| formula | symmetry | system | functional | remark | result |
|---|---|---|---|---|---|
| CaB2O4 | Cccm | - | DFT-r2SCAN | doubtful | m_h* (harmonic average over directions) 1.374 m_e |
| ZnHfO3 | R-3c | - | TASK | - | m_h* (harmonic average over directions) 1.383 m_e |
| cubic Ba2BiTaO6 | - | under 10 GPa | MVS | - | m_h* (harmonic average over directions) 0.341 m_e |
| disodium cyanamide (Na2CN2) | C2/m | - | DFT-HSE06 | doubtful | m_h* (harmonic average over directions) 2.064 m_e |
| ScAlN2 | C2/m | - | DFT-r2SCAN | - | m_h* (harmonic average over directions) 0.434 m_e |
| Zn3Se2Te | I-4m2 | +1% uniaxial strain along [100] | DFT-r2SCAN | - | m_h* (harmonic average over directions) 0.269 m_e; optical transition energy (median) 5.463 eV; strain-induced change in total energy 0.597 meV atom⁻¹; tension-positive uniaxial stress 0.732 GPa |
| SrGeBr6 | R-3m | - | SCAN | - | m_h* (harmonic average over directions) 2.340 m_e |
| CsLiTeBr4Cl2 | C2 | under 8 GPa | GLLB-SC | - | m_h* (harmonic average over directions) 0.846 m_e |
| C6H6N2O2Te | P-1 | - | AK13 | - | m_h* (harmonic average over directions) 3.150 m_e |
| CsRb2TcO4 | I-4 | - | r2SCAN-L | doubtful | m_h* (harmonic average over directions) 5.240 m_e |
| In3AlP3As | P3m1 | -2.25% biaxial strain in the (0001) plane, other dimensions held | TASK | - | m_h* (harmonic average over directions) 0.284 m_e |
| Cs3KAg2As2 | Pm | - | rMGGAC | - | m_h* (harmonic average over directions) 2.166 m_e |
| BaCaAl4Se4Te4 | C222 | uniaxial strain ε = +0.75% along [010] | DFT-r2SCAN | - | m_h* (harmonic average over directions) 0.633 m_e; strain-induced change in total energy 0.179 meV atom⁻¹; tension-positive uniaxial stress 0.269 GPa |
| CH7In3O | P-1 | - | MGGAC | - | m_h* (harmonic average over directions) 1.267 m_e |
| MgHCl | P63/mmc | +2.25% biaxial strain in the (11-20) plane, other dimensions held | DFT-r2SCAN | - | m_h* (harmonic average over directions) 0.879 m_e; strain-induced change in total energy 4.659 meV atom⁻¹; mean in-plane normal stress in the tension-positive convention 1.769 GPa |
| SrAsH | R3m | (0001) in-plane biaxial strain of -1.5% | r2SCAN+rVV10 | - | m_h* (harmonic average over directions) 0.282 m_e; optical transition energy (median) 4.499 eV; strain-induced change in total energy 2.588 meV atom⁻¹; mean in-plane normal stress in the tension-positive convention -1.214 GPa |
| RbKS | Pnma | - | MS-PBEl | - | m_h* (harmonic average over directions) 2.060 m_e |
| H6SeSBr2 | R3m | (0001) in-plane biaxial strain of -1% | DFT (LDA) | - | m_h* (harmonic average over directions) 0.765 m_e |
| TeSeO4 | Ima2 | - | DFT-PBEsol | - | m_h* (harmonic average over directions) 1.291 m_e |
| wolframite-type MgWO4 | P2/c | -0.5% uniaxial strain along [010] | DFT-PBEsol | doubtful: two programs disagree under PBEsol | m_h* (harmonic average over directions) 3.909 m_e |
| BaPbHgO2I2 | Cm | - | DFT-r2SCAN | - | m_h* (harmonic average over directions) 1.320 m_e; G_Hill 13.92 GPa; polycrystalline Young's modulus (Hill) 36.04 GPa; ν_VRH 0.295; v_L (polycrystal) 2.614 km s⁻¹ |
| CaGa2SSe3 | P1 | - | TASK | - | m_h* (harmonic average over directions) 1.239 m_e |
| Li2CAs2 | I4/mmm | - | AM05 | doubtful | m_h* (harmonic average over directions) 0.222 m_e |
| indium monofluoride (InF) | Fm-3m | - | DFT-PBEsol | - | m_h* (harmonic average over directions) 0.175 m_e |